Formula  Case  Theory  Remark  Result
Al(N(CH3)2)2(acac) adsorbed on Al-terminated Ni2Al3(10-11)  acac: acetylacetonate  rev-vdW-DF2  -  zero-point energy change on adsorption 0.02 eV; net Bader charge on the adsorbate -1.84 e; work function change on adsorption (one adsorbate per 1.93 nm²) -0.56 eV; highest harmonic wavenumber of the adsorbate 3060 cm-1
Si₂Cl₆ adsorbed on tetragonal MoSi₂(110) with mixed Mo/Si termination  -  rev-vdW-DF2  -  zero-point energy change on adsorption -0.01 eV; net Bader charge on the adsorbate -0.97 e; work function change on adsorption (one adsorbate per 1.25 nm²) 0.56 eV; highest harmonic wavenumber of the adsorbate 555 cm-1
SiClF₃* on Co/Si-terminated CoSi₂(110)  -  rev-vdW-DF2  -  zero-point energy change on adsorption 0.02 eV; net Bader charge on the adsorbate -0.05 e; work function change on adsorption (one adsorbate per 1.21 nm²) -0.09 eV; highest harmonic wavenumber of the adsorbate 965 cm-1
Al(dmap)I2 adsorbed on Al/Cu-terminated η2-CuAl(001) (axes b < c < a)  dmap: 1-dimethylamino-2-propoxide  rev-vdW-DF2  some starts fell apart, so it may be short-lived  zero-point energy change on adsorption 0.01 eV; net Bader charge on the adsorbate -0.60 e; work function change on adsorption (one adsorbate per 1.48 nm²) -0.29 eV; highest harmonic wavenumber of the adsorbate 3046 cm-1
SiF₃CH₃ on Pt(111)  -  rev-vdW-DF2  -  zero-point energy change on adsorption 0.01 eV; net Bader charge on the adsorbate -0.03 e; work function change on adsorption (one adsorbate per 1.29 nm²) -0.05 eV; highest harmonic wavenumber of the adsorbate 3040 cm-1
surface-bound cyclo-C(CH₃)(SiCl₃)CHCHCHCH on Si-terminated, (210)-oriented HfSi (unit cell with b < c < a)  -  rev-vdW-DF2  -  zero-point energy change on adsorption -0.04 eV; net Bader charge on the adsorbate -1.14 e; work function change on adsorption (one adsorbate per 2.14 nm²) 0.01 eV; highest harmonic wavenumber of the adsorbate 3110 cm-1
Ti(CH3)2Cp2 adsorbed on Si/Ti-terminated Ti5Si3(0001)  -  rev-vdW-DF2  the program warned about an electronic state  zero-point energy change on adsorption -0.07 eV; net Bader charge on the adsorbate -0.75 e; work function change on adsorption (one adsorbate per 1.44 nm²) -0.39 eV; highest harmonic wavenumber of the adsorbate 3163 cm-1
HCOOH on Ir(100)  -  rev-vdW-DF2  -  zero-point energy change on adsorption 0.01 eV; net Bader charge on the adsorbate 0.03 e; work function change on adsorption (one adsorbate per 1.19 nm²) -0.69 eV; highest harmonic wavenumber of the adsorbate 3027 cm-1
SiI₃CH₃ adsorbed on the (131) surface of C54-phase TiSi₂ with mixed Si/Ti termination (lattice parameters a < b < c)  -  rev-vdW-DF2  an adsorbate has partly split; some starts fell apart, so it may be short-lived  zero-point energy change on adsorption -0.03 eV; net Bader charge on the adsorbate -1.00 e; work function change on adsorption (one adsorbate per 1.11 nm²) -0.11 eV; highest harmonic wavenumber of the adsorbate 3042 cm-1
AlHF₂* on Al/Ru-terminated RuAl(110)  -  rev-vdW-DF2  -  zero-point energy change on adsorption 0.02 eV; net Bader charge on the adsorbate 0.03 e; work function change on adsorption (one adsorbate per 1.01 nm²) 0.67 eV; highest harmonic wavenumber of the adsorbate 1724 cm-1
Al(CH₃)I₂ on the θ-CuAl₂(101) surface terminated by Al and Cu  -  rev-vdW-DF2  some starts fell apart, so it may be short-lived  zero-point energy change on adsorption 0.01 eV; net Bader charge on the adsorbate -0.17 e; work function change on adsorption (one adsorbate per 1.41 nm²) 0.04 eV; highest harmonic wavenumber of the adsorbate 3015 cm-1
Ru(Me-amd)2(CO)2 adsorbed on Ru(0001)  Me-amd: N,N'-dimethylacetamidinate  rev-vdW-DF2  -  zero-point energy change on adsorption 0.03 eV; work function change on adsorption (one adsorbate per 1.59 nm²) -1.15 eV